Within PBEsol, a B20 CrSi(110) slab (no spin) is found to have a specific surface energy of 2.7 J m-2.
Within r2SCAN, a rutile MgF2(210) slab (No. 136) is found to have a specific surface energy of 0.9 J m-2.
Within r2SCAN+rVV10, the (001) surface of BiInS3 (Pnma) is found to have a specific surface energy of 0.3 J m-2.
an InMnAgTe3(001) slab (No. 122) was studied in r2SCAN, where its specific surface energy equals 0.5 J m-2.
Within r2SCAN, a GaNb5(100) slab (No. 65) is found to have a specific surface energy of 2.2 J m-2.
Within r2SCAN+U, the (310) surface of Ni4TiGeO8 (F-43m) is found to have a specific surface energy of 1.8 J m-2.
a Bi2SnZn(111) slab (No. 122) was studied in r2SCAN+rVV10, where its specific surface energy equals 0.6 J m-2.
Within r2SCAN, a CrVO4-type VFeO4(001) slab is found to have a specific surface energy of 0.7 J m-2.
a Be2Co3Lu(20-21) slab (No. 191) was studied in PBEsol, where its specific surface energy equals 2.5 J m-2.
The (112) surface of CuAlGeTe4 (I-4) was studied in r2SCAN (remark: may be polar), where its specific surface energy equals 0.4 J m-2.
a PbSb2O6-type MnSb2O6(0001) slab was studied in r2SCAN (remark: may be polar), where its specific surface energy equals 1.6 J m-2.
a MAX-phase AlCr2C(20-23) slab was studied in r2SCAN, where its specific surface energy equals 2.2 J m-2.
Within r2SCAN, an orthorhombic MgSiN2(210) slab is found to have a specific surface energy of 2.2 J m-2.
The (100) surface of Gd3InN (Pm-3m) was studied in r2SCAN, where its specific surface energy equals 1.1 J m-2.
a Nb3Sc2Ge3(011) slab (No. 38) was studied in r2SCAN, where its specific surface energy equals 1.9 J m-2.
The (103) surface of CaCu2O2 (Pnma) was studied in r2SCAN (remark: perhaps lowered by a distortion), where its specific surface energy equals 1.0 J m-2.
a Bi3Cd4Rb(102) slab (No. 123) was studied in r2SCAN, where its specific surface energy equals 0.2 J m-2.
Within r2SCAN, the (112) surface of BaCaTe4 (P4/nbm) is found to have a specific surface energy of 0.4 J m-2.
Within r2SCAN, an Al3Fe12Cr2Dy2(02-21) slab (No. 166) is found to have a specific surface energy of 1.9 J m-2.
a face-centered cubic Zr(111) slab was studied in r2SCAN, where its specific surface energy equals 1.6 J m-2. When Zr (α (hcp), P63/mmc) is measured, the mean surface energy is 1.9 J/m².
Within r2SCAN, a MoN(10-13) slab (No. 194) is found to have a specific surface energy of 2.2 J m-2.
Within r2SCAN, a BiPd2Ca2(100) slab (No. 43) is found to have a specific surface energy of 0.7 J m-2.
an AlW2B2(010) slab (No. 65) was studied in r2SCAN, where its specific surface energy equals 2.4 J m-2.
a NbCrBa2O6(10-10) slab (No. 194) was studied in r2SCAN+U, where its specific surface energy equals 1.3 J m-2.
a CrBa3Se5(10-12) slab (No. 193) was studied in r2SCAN, where its specific surface energy equals 0.5 J m-2.
Within r2SCAN, a Pt6Fe7(01-18) slab (No. 166) is found to have a specific surface energy of 2.0 J m-2.
Within r2SCAN+rVV10, the (13-1) surface of RbCuBr2 (C2/c) is found to have a specific surface energy of 0.3 J m-2.
The (102) surface of ZrTi2Sb (P42/mmc) was studied in r2SCAN, where its specific surface energy equals 1.4 J m-2.
Within r2SCAN, the (10-13) surface of MnPtAl (P63/mmc) is found to have a specific surface energy of 1.6 J m-2.
Within r2SCAN, a GaZn3Sc4(01-15) slab (No. 166) is found to have a specific surface energy of 1.5 J m-2.
The (11-20) surface of WC-type ZrSe (P-6m2) was studied in r2SCAN, where its specific surface energy equals 1.5 J m-2.
Within r2SCAN+rVV10, a HfAsH(20-21) slab (No. 187) is found to have a specific surface energy of 1.9 J m-2.